gas-phase dissociative ionization e⁻ + Al(allyl)Me2 → AlMe2 + allyl⁺ + 2 e⁻
functional: ωB97M-V//ωB97X-D3(BJ)
remark: not checked against measurements
thermochemical threshold energy at 0 K: 11.04 eV

gas-phase dissociative ionization e⁻ + Mo(MeCp)(NO) → Mo(MeCp) + NO⁺ + 2 e⁻
functional: PBE0-D3(BJ)//ωB97X-D3(BJ)
remark: not checked against measurements; a ground state's spin is unsure
thermochemical threshold energy at 0 K: 13.15 eV

dissociative electron ionisation of an isolated InH2I molecule into InH2⁺, atomic iodine and 2 outgoing electrons
functional: B2GP-PLYP-D3(BJ)//ωB97X-D3(BJ)
remark: not checked against measurements
thermochemical threshold energy at 0 K: 9.75 eV

gas-phase ion-pair formation e⁻ + BBr3(py) → BBr2(py)⁺ + Br⁻ + e⁻, py: pyridine
functional: B2GP-PLYP-D3(BJ)//ωB97X-D3(BJ)
remark: not checked against measurements
thermochemical threshold energy at 0 K: 5.75 eV

Cl atom elimination from HfCl2(NH3) upon gas-phase electron capture to leave the HfCl(NH3)⁻ anion
functional: CCSD(T)//ωB97X-D3(BJ)
remark: not checked against measurements; a ground state's spin is unsure
thermochemical threshold energy at 0 K: 4.61 eV

dissociative ionization of gaseous SiHCl into SiCl + H⁺ + 2 e⁻ by electron impact
functional: r2SCAN-D4//ωB97X-D3(BJ)
remark: not checked against measurements
thermochemical threshold energy at 0 K: 16.57 eV

ion-pair production in the gas phase (e + MoHF3 → MoF3⁺ + H⁻ + e)
functional: PBE0-D3(BJ)//ωB97X-D3(BJ)
remark: not checked against measurements
thermochemical threshold energy at 0 K: 11.30 eV

gas-phase ion-pair formation e⁻ + Si(NMe2)(OH) → Si(OH)⁺ + NMe2⁻ + e⁻
functional: CCSD(T)//ωB97X-D3(BJ)
remark: not checked against measurements
thermochemical threshold energy at 0 K: 10.18 eV

reaction WCl2Br(g) + e⁻ → WClBr(g) + Cl⁻(g)
functional: CCSD(T)//ωB97X-D3(BJ)
remark: not checked against measurements; a ground state's spin is unsure
thermochemical threshold energy at 0 K: 0.84 eV

the gas-phase dissociative ionization e⁻ + AlMe(NMe3) → Al(NMe3)⁺ + CH3 + 2 e⁻
functional: CCSD(T)//ωB97X-D3(BJ)
remark: not checked against measurements
thermochemical threshold energy at 0 K: 7.60 eV

gas-phase dissociative ionization e⁻ + EtOH → CH2OH + CH3⁺ + 2 e⁻, parent molecule: ethanol
functional: r2SCAN-D4//ωB97X-D3(BJ)
thermochemical threshold energy at 0 K: 13.47 eV

gas-phase dissociative ionization e⁻ + Y(vinyl)Cl2 → Y(vinyl)Cl⁺ + Cl + 2 e⁻
functional: CCSD(T)//ωB97X-D3(BJ)
remark: not checked against measurements
thermochemical threshold energy at 0 K: 11.37 eV

the gas-phase dissociative ionization e⁻ + Nb(O)Me → NbO⁺ + CH3 + 2 e⁻
functional: CCSD(T)//ωB97X-D3(BJ)
remark: not checked against measurements; some of this molecule's thresholds have a large triples correction
thermochemical threshold energy at 0 K: 9.73 eV

gas-phase dissociative electron attachment e⁻ + InMeF → InF + CH3⁻
functional: B2GP-PLYP-D3(BJ)//ωB97X-D3(BJ)
remark: not checked against measurements
thermochemical threshold energy at 0 K: 0.46 eV

the gas-phase dissociative electron attachment e⁻ + InMe2(CF3) → InMe(CF3)⁻ + CH3
functional: CCSD(T)//ωB97X-D3(BJ)
remark: not checked against measurements
thermochemical threshold energy at 0 K: 0.57 eV

the gas-phase ion-pair formation e⁻ + Zr(CH2Ph)Cl3 → ZrCl3⁻ + CH2Ph⁺ + e⁻
functional: ωB97M-V//ωB97X-D3(BJ)
remark: not checked against measurements; a ground state's spin is unsure
thermochemical threshold energy at 0 K: 8.45 eV